formula, space group, system, functional, remark, result
SrBeSbH, P3m1, -, PBEsol, -, formation energy -0.64 eV/atom
BiF3, Cmcm, "(110) face, 13.7 Å film", HISS+SOC, -, calculated band gap 6.04 eV
cubic CaSiO3 perovskite, Pm-3m, "Y substituting for Ca, 25% Y", DD-RSH-CAM, -, calculated gap between filled and empty levels 0.000 eV
Hf6Si2P, P-62m, "(10-10) face, 18.6 Å film", HSE06, doubtful: it includes the strain energy of another functional's geometry, surface energy 2.35 J/m2
HfRuRhIn, F-43m, "neutral rhodium on the hafnium site, 32-atom cell", r2SCAN, "doubtful: the average over energy may be far from the value at the Fermi level itself, and can even change the other way", density of states within about 0.4 eV of the Fermi level 0.301 states/eV per atom
BaPt4B4, I4/m, -, r2SCAN, -, volume 14.2 Å³/atom
BaRu2O8, C2/m, "(110) face, 14.1 Å film", PBEsol+DMFT, -, largest lasting moment of a d shell in the paramagnet 0.618 μB; largest instantaneous moment of a d shell 1.734 μB
Hf2TaSn2Se10, C2/m, "2D sheet, 1 layer", r²SCAN+D3(BJ), -, work function 5.48 eV